- Si-doped Σ13 (431)[-111] symmetric tilt grain boundary in fcc Cu, lowest-energy interstitial site, one solute atom per 0.98 nm²: r2SCAN meta-GGA (remark: this method missed its lab check) solute binding energy relative to a substitutional site in bulk Cu, negative if bound -0.17 eV